First-principles data

When Cs4ICl3 (Cmmm, No. 65) is calculated with r²SCAN+rVV10, the energy above the convex hull is 58 meV per atom, the atomization energy per atom is 3.21 eV atom⁻¹, the density is 3.52 g/cc and the formation energy with SOC is -2.145 eV atom⁻¹.

When Mg30ZnCoO32 (P4/mmm, No. 123) is calculated with r²SCAN+U, the energy above the convex hull is 3 meV per atom and the density is 3.80 g/cc.